- silicon dioxide (SiO2) in I4/mmm, tetragonal, at 9 gigapascals: PBEsol computed energy gap 5.54 eV [experimental value: SiO2 (quartz, P3121) at ambient pressure: band gap 9.0 eV (approximate)]
- TiSnSr2O6 in P4/mmm, tetragonal: PBE0 computed energy gap 4.01 eV
- Hf3Si3N8 in P-6, hexagonal: HSEsol computed energy gap 3.35 eV
- Ti2ZrTaN4 in C2/m, monoclinic: LDA computed energy gap 0.00 eV
- NbTaAgLiO6 in R3, rhombohedral, +1% strain applied along the [1-100] axis: PBEsol computed energy gap 2.02 eV
- Nb2TaHfN4 in P-6m2, hexagonal, P-6m2 site ordering, fraction of unlike pairs = 40%: PBE computed energy gap 0.00 eV
- niobia (Nb2O5) in Pmm2, orthorhombic: HSE06@PBE computed energy gap 3.32 eV [experimental value: Nb2O5 (phase not stated): band gap 3.4 eV (approximate)]
- barium hafnium sulfide (BaHfS3) in P3m1, trigonal: HSE06 computed energy gap 2.30 eV